| Formula | Space group | System | Theory | Result |
|---|---|---|---|---|
| Cr₂Pd₃Pt₅ | Pm | spin-paired calculation | HSE06 hybrid DFT | calculated band gap 0.00 eV |
| VTaFe₄ | F4̄3m | - | r2SCAN meta-GGA | density 9.713 g/cc; average nearest-neighbor distance ⟨dNN⟩ 2.528 angstrom; lattice constant a 6.777 angstrom; average distance from the Ta site to its 16 nearest neighbors 2.842 angstrom |
| TeAsI | C2/m | - | rev-vdW-DF2 | volume 31.7 Å3/atom |
| WPd₁₂ | Im3̄ | - | r²SCAN-L | volume 15.9 Å3/atom |